Simulation summary

* antipolar orthorhombic Pbca Hf0.5Zr0.5O2 with cation fractions of 3.12% barium and 6.25% tantalum, fully relaxed, single Zr15Hf14Ta2BaO64 SQS: r²SCAN+rVV10 effective coordination of Ta atoms 6.7, mean bond distance of Ta to its bonded neighbours 2.049 Å, effective coordination of Hf atoms 6.8, mean bond distance of Hf to its bonded neighbours 2.136 Å, effective coordination of Zr atoms 6.7, mean bond distance of Zr to its bonded neighbours 2.148 Å